Simulation summary

HfIr₄Zn₂Zr in P4/mmm, No. 123, substitutional Ti on the Zr site (Ti_Zr), 1 in 4
functional: DFT-r2SCAN
remark: doubtful
DOS near E_F (about ±0.4 eV): 0.166 states/eV per atom

Sn4BiTe5 in I4/m, (110) surface, 14.1 Å film
functional: DFT (LDA)
remark: doubtful
DOS near E_F (about ±0.2 eV): 0.452 states/eV per atom

Al3N2As in I-4m2, Se substituting for As, under -0.75% of biaxial strain in the (001) plane (on the ordered crystal's own axes), 11.1% Se
functional: optPBE-vdW
DOS near E_F (about ±0.4 eV): 0.126 states/eV per atom

Ga8SeS7 in Cm
functional: BLYP+D3(BJ)
remark: doubtful: it includes the strain energy of another functional's geometry
alloy formation enthalpy from the P-6m2 parent compounds GaSe and GaS: 4.648 meV per atom